First-principles data

Calculations on the Fe_i defect in α-alumina (charge -1, spin 1/2, about C1 symmetry, nucleus: Al with 6 O at 1.73 to 2.02 Å, 4.49 Å from the atom with the most spin) with HSE06 hybrid DFT (remark: this charge is never the stable one; the isotropic part lacks core polarization) yield an isotropic component of the aluminum-27 hyperfine interaction of -18.9 MHz and a ²⁷Al anisotropic hyperfine constant b (A∥ = a + 2b) of -0.58 MHz.